crystal	symmetry	method	result
Ba3FeAuO4	I4/mcm	DFT (r2SCAN)	net spin moment 0.00 μB per atom
Ga4SiS4	I-4	DFT (r2SCAN)	atomic volume 22.0 A^3/atom